Calculated properties

- gaseous Ta(O)H(OiPr)2, name: hydridodiisopropoxooxotantalum: ωB97M-V without VV10//ωB97X-D3(BJ) dipole moment 2.84 D
- gaseous GaBC10H20O, the monomer of Ga2(C8H14BO)2(Me)4 (C8H14BO has SMILES [O-]B1C2CCCC1CCC2), from the crystal with space group Ibam, 2 formula units per primitive cell: rev-vdW-DF2 dipole moment 2.30 D
- gaseous SeO2F2, name: difluorodioxoselenium: ωB97M-V without VV10//ωB97X-D3(BJ) dipole moment 0.71 D
- gaseous FeCp(CO)2, name: dicarbonyl(cyclopentadienyl)iron: ωB97M-V without VV10//ωB97X-D3(BJ) dipole moment 2.06 D
- gaseous C6H5NHSiH2OSiH2OH: ωB97X-D3(BJ) dipole moment 1.92 D
- gaseous GeH2I2: PBE0-D3(BJ) dipole moment 1.32 D, HOMO energy -7.67 eV, theoretical HOMO-LUMO gap 5.62 eV, zero-point energy 45.1 kJ/mol, standard entropy at 298 K 338 J/(mol K), harmonic wavenumber of the strongest infrared band 720 cm-1
- neutral Kr atom interacting with a neutral W atom in vacuum, lowest-energy state found, μ > 0 for W(δ+) polarity: scalar-relativistic r2SCAN dipole moment (2.4 Å apart) -3.12 D, dipole moment (2.6 Å apart) -2.49 D, dipole moment (2.8 Å apart) -1.90 D, dipole moment (3 Å apart) -1.40 D, dipole moment (3.25 Å apart) -0.91 D
- gaseous VO(OiPr)2, name: diisopropoxooxovanadium: ωB97M-V without VV10//ωB97X-D3(BJ) dipole moment 0.86 D
- gaseous MoCp(OH)2, name: (cyclopentadienyl)dihydroxomolybdenum: ωB97M-V without VV10//ωB97X-D3(BJ) (remark: a ground state's spin is unsure) dipole moment 2.69 D
- gaseous ZnC8H24N4Si, the monomer of Zn2(C6H19N4Si)2(Et)2 (C6H19N4Si has SMILES CN(C)[Si]([NH-])(N(C)C)N(C)C), from the crystal with space group P21/c, 2 formula units per primitive cell: rev-vdW-DF2 dipole moment 0.45 D
- gaseous GaMe: PBE0-D3(BJ) dipole moment 0.37 D, HOMO energy -5.67 eV, theoretical HOMO-LUMO gap 4.37 eV, zero-point energy 87.7 kJ/mol, standard entropy at 298 K 251 J/(mol K), harmonic wavenumber of the strongest infrared band 486 cm-1
- neutral F atom interacting with a neutral Cl atom in vacuum, lowest-energy state found, μ > 0 for Cl(δ+) polarity: scalar-relativistic r2SCAN dipole moment (0.1 Å apart) 3.26 D, dipole moment (0.125 Å apart) 2.73 D, dipole moment (0.15 Å apart) 2.26 D, dipole moment (0.2 Å apart) 1.65 D, dipole moment (0.25 Å apart) 1.35 D, dipole moment (0.3 Å apart) 1.21 D
- gaseous Ni(PMe3)4: PBE0-D3(BJ) dipole moment 0.00 D, HOMO energy -4.52 eV, theoretical HOMO-LUMO gap 4.20 eV, zero-point energy 1200.1 kJ/mol, standard entropy at 298 K 764 J/(mol K), harmonic wavenumber of the strongest infrared band 943 cm-1
- gaseous MnCpF, name: (cyclopentadienyl)fluoromanganese: ωB97M-V without VV10//ωB97X-D3(BJ) dipole moment 2.77 D
- gaseous C16H48SSi8 (SMILES C[Si](C)(C)[Si]1([Si](C)(C)C)S[Si]([Si](C)(C)C)([Si](C)(C)C)[Si](C)(C)[Si]1(C)C), from the crystal with space group P2/c, 2 formula units per primitive cell: rev-vdW-DF2 dipole moment 1.73 D, mean Si-S bond length 2.198 Å, mean Si-C bond length 1.892 Å, mean Si-Si bond length 2.360 Å
- neutral In atom interacting with a neutral Hg atom in vacuum, lowest-energy state found, μ > 0 for Hg(δ+) polarity: scalar-relativistic r2SCAN dipole moment (1.5 Å apart) 0.04 D, dipole moment (1.6 Å apart) 0.17 D, dipole moment (1.8 Å apart) 0.29 D, dipole moment (2 Å apart) 0.31 D, dipole moment (2.2 Å apart) 0.29 D, dipole moment (2.4 Å apart) 0.25 D
- gaseous MoO2F: PBE0-D3(BJ) dipole moment 2.03 D, HOMO energy -7.60 eV, theoretical HOMO-LUMO gap 3.88 eV, zero-point energy 20.8 kJ/mol, standard entropy at 298 K 308 J/(mol K)
- an isolated pair of neutral O and As atoms, lowest electronic state found, positive if the As end is positive: scalar-relativistic r2SCAN dipole moment (1 Å apart) -0.59 D, dipole moment (1.1 Å apart) -0.02 D, dipole moment (1.2 Å apart) 0.53 D, dipole moment (1.3 Å apart) 1.05 D, dipole moment (1.4 Å apart) 1.54 D
- gaseous SiF3(StBu): PBE0-D3(BJ) dipole moment 3.35 D, HOMO energy -7.69 eV, theoretical HOMO-LUMO gap 7.29 eV, zero-point energy 351.3 kJ/mol, standard entropy at 298 K 435 J/(mol K), harmonic wavenumber of the strongest infrared band 859 cm-1
- gaseous AlHF, name: fluorohydridoaluminium: ωB97M-V without VV10//ωB97X-D3(BJ) dipole moment 1.74 D
- neutral Ar atom interacting with a neutral Se atom in vacuum, lowest-energy state found, μ > 0 for Se(δ+) polarity: scalar-relativistic r2SCAN dipole moment (3 Å apart) -0.50 D, dipole moment (3.25 Å apart) -0.30 D
- gaseous Ir(allyl)(chd), chd: 1,3-cyclohexadiene: PBE0-D3(BJ) dipole moment 0.39 D, HOMO energy -5.75 eV, theoretical HOMO-LUMO gap 4.40 eV, zero-point energy 512.3 kJ/mol, standard entropy at 298 K 414 J/(mol K), harmonic wavenumber of the strongest infrared band 3033 cm-1
- neutral F atom interacting with a neutral Si atom in vacuum, lowest-energy state found, μ > 0 for Si(δ+) polarity: scalar-relativistic r2SCAN dipole moment (0.8 Å apart) -2.00 D, dipole moment (0.9 Å apart) -2.14 D, dipole moment (1 Å apart) -2.02 D, dipole moment (1.1 Å apart) -1.77 D, dipole moment (1.2 Å apart) -1.41 D, dipole moment (1.3 Å apart) -0.97 D
- neutral H atom interacting with a neutral Hf atom in vacuum, lowest-energy state found, μ > 0 for Hf(δ+) polarity: scalar-relativistic r2SCAN dipole moment (0.3 Å apart) 0.01 D, dipole moment (0.35 Å apart) 0.05 D, dipole moment (0.4 Å apart) 0.09 D, dipole moment (0.45 Å apart) 0.17 D, dipole moment (0.5 Å apart) 0.28 D, dipole moment (0.6 Å apart) 0.30 D
- gaseous BBrCl2: ωB97X-D3(BJ) dipole moment 0.05 D
- an isolated pair of neutral Pd and Pb atoms, lowest electronic state found, positive if the Pb end is positive: scalar-relativistic r2SCAN dipole moment (1.5 Å apart) 0.96 D, dipole moment (1.6 Å apart) 0.67 D, dipole moment (1.8 Å apart) 0.83 D, dipole moment (2 Å apart) 0.91 D, dipole moment (2.2 Å apart) 1.14 D, dipole moment (2.4 Å apart) 1.44 D
- gaseous Ir(C15H27Si)(C6H10) (C15H27Si has SMILES Cc1c(C)c([Si](C)(C)C(C)(C)C)[c-](C)c1C, C6H10 has SMILES C=C(C)C(=C)C), from the crystal with space group P-1, 2 formula units per primitive cell, hypothetical packing copied from the Rh analogue: rev-vdW-DF2 dipole moment 2.11 D, mean Ir-C bond length 2.188 Å
- gaseous Zn(NH2NH)Cl: ωB97X-D3(BJ) dipole moment 3.53 D
- gaseous P(OMe)3, name: trimethoxyphosphine: ωB97M-V without VV10//ωB97X-D3(BJ) dipole moment 1.53 D
- gaseous AsMe2(NHMe): PBE0-D3(BJ) dipole moment 1.18 D, HOMO energy -6.53 eV, theoretical HOMO-LUMO gap 6.33 eV, zero-point energy 336.9 kJ/mol, standard entropy at 298 K 376 J/(mol K), harmonic wavenumber of the strongest infrared band 513 cm-1
- gaseous SnCl4(NMe3), name: tetrachloro(trimethylamine)tin: ωB97M-V without VV10//ωB97X-D3(BJ) dipole moment 7.00 D
- an isolated pair of neutral Mg and W atoms, lowest electronic state found, positive if the W end is positive: scalar-relativistic r2SCAN dipole moment (0.25 Å apart) 2.13 D, dipole moment (0.3 Å apart) -0.16 D, dipole moment (0.35 Å apart) -0.62 D, dipole moment (0.4 Å apart) -1.23 D, dipole moment (0.45 Å apart) -2.35 D, dipole moment (0.5 Å apart) 2.62 D